We ran MACE-MPA-0 (machine-learned potential) on OsO2BrCl (Fmm2) (remark: doubtful: it includes the strain energy of another functional's geometry) and found that its enthalpy of mixing ΔH_mix from the I4/mmm end members OsO2Cl2 and OsO2Br2 is -3.838 meV/atom.
When Br5ClO6Os3 (Fmm2) is calculated with MACE-MPA-0 (machine-learned potential) (remark: doubtful: it includes the strain energy of another functional's geometry), the enthalpy of mixing ΔH_mix from the I4/mmm end members OsO2Cl2 and OsO2Br2 is -5.773 meV/atom.